* Ti$_{3}$Re$_{3}$Ge$_{2}$Si in P$\bar{6}$2m, no. 189: DFT (r2SCAN) volumetric mass density 11.03 g/cm³, energy relative to competing phases -72 meV/atom, atomization energy per atom 6.14 eV/atom, density of states at the Fermi level 0.24 per eV per atom
* NaZnP in P63/mmc: DFT-PBE volumetric mass density 3.21 g/cm³, energy relative to competing phases -91 meV/atom, atomization energy per atom 2.33 eV/atom
* Mn$_{2}$Ni$_{2}$SnAs in I$\bar{4}$2d, no. 122: DFT (r2SCAN) volumetric mass density 7.38 g/cm³, atomization energy per atom 3.95 eV/atom, density of states at the Fermi level 0.40 per eV per atom
* AlCrO2(OH)2 in Pm: r2SCAN+U volumetric mass density 4.05 g/cm³, energy relative to competing phases 19 meV/atom
* Sn4NdSb4 in R-3m, no. 166: DFT-PBEsol volumetric mass density 6.92 g/cm³, density of states at the Fermi level 0.51 per eV per atom
* barium hexafluoroplumbate(IV) (BaPbF$_{6}$) in R$\bar{3}$, no. 148: DFT (r2SCAN) volumetric mass density 6.33 g/cm³, atomization energy per atom 4.23 eV/atom
* GdY2ScO6 in P-1: DFT-PBE volumetric mass density 5.45 g/cm³, energy relative to competing phases 1 meV/atom, atomization energy per atom 7.04 eV/atom
* PbMnO(BO$_{3}$) in Pnma, no. 62: r2SCAN+U volumetric mass density 6.40 g/cm³, energy relative to competing phases -29 meV/atom
* Zr2Ti3GaSn3 in P63/mcm: DFT (r2SCAN) volumetric mass density 7.10 g/cm³, energy relative to competing phases 64 meV/atom, atomization energy per atom 4.75 eV/atom, density of states at the Fermi level 0.72 per eV per atom
* Mn$_{3}$Co$_{4}$Ge in Im$\bar{3}$m, no. 229: DFT (r2SCAN) volumetric mass density 8.53 g/cm³, atomization energy per atom 4.24 eV/atom, density of states at the Fermi level 0.46 per eV per atom
* NaOH·3H$_{2}$O in Pc, no. 7: DFT (r2SCAN) volumetric mass density 1.71 g/cm³, energy relative to competing phases 26 meV/atom, atomization energy per atom 3.54 eV/atom
* ordered Cs$_{0.5}$Li$_{1.5}$S in C2/m, no. 12: DFT (r2SCAN) volumetric mass density 2.74 g/cm³, energy relative to competing phases 24 meV/atom, atomization energy per atom 3.31 eV/atom